First-principles data

Crystal; Space group; System; Functional; Remark; Highest zone-center phonon [cm⁻¹]
Li2VI3F; Immm; -; HSE06; without LO-TO splitting; 448
orthorhombic intermetallic MoNi₃; Pmmm, #47; -; PBEsol; without LO-TO splitting; 272
Zr2PdAl3; R-3m; +1.5% uniaxial strain along [1-100]; PBEsol; without LO-TO splitting; 444
TaAuAg; P4/nmm; -; PET-OMat-S (machine-learned potential); without LO-TO splitting; 179
trigonal Hg₅MgS₂Te₄; P3m1, #156; -; MACE-MPA-0 (machine-learned potential); without LO-TO splitting; 255
tetragonal scandium aluminum nitride (ScAlN₂); P-4m2, #115; pressure: 8 GPa; r²SCAN; without LO-TO splitting; 702
trigonal Hg₄SeTe₃; P3m1, #156; -; PBEsol; without LO-TO splitting; 159
RbSnH; Ama2; -; PBEsol; without LO-TO splitting; 1504
monoclinic KO₂Cl; C2/c, #15; -; r²SCAN; without LO-TO splitting; 854
In2Ga2As3Sb; Amm2; -; HSE06; without LO-TO splitting; 237
hexagonal silver niobium boride (AgNb₂B₆); P6/mmm, #191; -; PET-OMAD-S (machine-learned potential); without LO-TO splitting; 860
monoclinic Cd₂AgCuBa₂S₅; Cm, #8; +1.5% (001) biaxial strain; r²SCAN; without LO-TO splitting; 302
Cd3ZnTe4; I-42m; -; Stillinger-Weber (force field); without LO-TO splitting; 252
cubic intermetallic MgAl; Pm-3m, #221; -; AM05; without LO-TO splitting; 276
tetragonal In₄AsPBi₂; I-4, #82; +1.5% (001) biaxial strain; PET-MAD-S 1.6 (machine-learned potential); without LO-TO splitting; 282
tetragonal B₂PAs; P-4m2, #115; +1.5% biaxial strain in (100), no Poisson relaxation; PET-OMat-S (machine-learned potential); without LO-TO splitting; 726
RuAuF6; R-3; -; r²SCAN; "not the ground state; without LO-TO splitting"; 599
hexagonal molybdenum nitride (MoN); P6₃/mmc, #194; +1.2% (10-10) biaxial strain; PBEsol; without LO-TO splitting; 587
monoclinic Al₃InN₃Sb; Pm, #6; -; PBEsol; without LO-TO splitting; 746
1T-TiS₂; -; uniaxial [11-20] strain of +2%; LDA; without LO-TO splitting; 384
trigonal intermetallic ZnLaPt₂Al₂; P-3m1, #164; with the lattice vectors of MgLaPt₂Al₂; r²SCAN; without LO-TO splitting; 291
monoclinic cesium lithium platinum oxide (Cs₂Li₂PtO₄); C2/m, #12; -; SevenNet-0 (machine-learned potential); without LO-TO splitting; 653
RbLi2ScSb2; P-3m1; -; PBEsol; without LO-TO splitting; 422
tetragonal intermetallic ZrAu₄Zn₃; P4/mmm, #123; -; PBEsol; without LO-TO splitting; 184